Compound & Method & Result \\
\hline
Al Σ5(310) grain boundary co-doped with Cu and Mg & our DFT code (PBE) & specific grain-boundary energy 0.062 J m-2; ideal work of adhesion 1.75 J m-2; segregation energy E$_{seg}$ -0.342 eV per solute \\
Σ3(111) grain boundary in tungsten with two segregated boron atoms & our DFT code (PBE) & specific grain-boundary energy -0.408 J m-2; ideal work of adhesion 5.05 J m-2; embrittling energy -0.569 eV per solute \\
Ti Σ7(21-30) with Ca and F & VASP (PBEsol) & specific grain-boundary energy -0.546 J m-2; segregation energy E$_{seg}$ -1.20 eV per solute; GB expansion 1.13 Å \\
Al Σ5(310) with Mg and Pd & DFT-PBE & specific grain-boundary energy -0.191 J m-2; ideal work of adhesion 1.93 J m-2; segregation energy E$_{seg}$ -0.524 eV per solute; segregation energy E$_{seg}$ of the most weakly bound solute atom -0.556 eV \\